- Sr$_{2}$Cu$_{3}$Ga$_{4}$Ge in P$\bar{4}$m2, #115: DFT-r2SCAN quadrupole coupling size (Ge) 34.2 MHz, highest NQR line (Ge) 5.70 MHz
- YMg$_{2}$Zn$_{2}$ in I4/mmm, #139: DFT-r2SCAN permittivity at 633 nm (ε1) -12, permittivity at 633 nm (ε2) 14
- La(OH)$_{2}$I in P2$_{1}$/m, #11: DFT-r2SCAN nearest neighbours (O–H) 0.97 Å, nearest neighbours (La–O) 2.45 Å, nearest neighbours (H–I) 2.88 Å
- MgTiCu$_{4}$Zn$_{2}$ in P4/mmm, #123: DFT-r2SCAN elastic constant (C11) 221 GPa, elastic constant (C12) 27.2 GPa, elastic constant (C13) 107 GPa, elastic constant (C33) 142 GPa, elastic constant (C44) 86.0 GPa, elastic constant (C66) 15.2 GPa
- C$_{4}$H$_{8}$ClCuOS in P2$_{1}$/c, #14: r2SCAN+rVV10 elastic constant (C44) 13.9 GPa, elastic constant (C55) 9.5 GPa, elastic constant (C66) 13.8 GPa, elastic constant (C15) -3.9 GPa, elastic constant (C25) -4.9 GPa, elastic constant (C35) 5.1 GPa
- Au$_{4}$InSn$_{2}$Bi in I4/mmm, #139: DFT-r2SCAN mean Bader basin volume (Au) 25.9 Å³, mean Bader basin volume (In) 19.1 Å³, mean Bader basin volume (Sn) 21.2 Å³, mean Bader basin volume (Bi) 24.1 Å³
- Cs$_{2}$KSmCl$_{6}$ in Fm$\bar{3}$m, #225: r2SCAN+rVV10 bulk over shear modulus 2.33, longitudinal sound speed 3.18 km/s, transverse sound speed 1.66 km/s, mean sound speed 1.86 km/s, Debye temperature 169 K, minimum lattice thermal conductivity 0.34 W/(m K)
- MgPd$_{6}$Pt$_{2}$ in P4$_{2}$/mnm, #136: DFT-r2SCAN energy of formation -0.26 eV per atom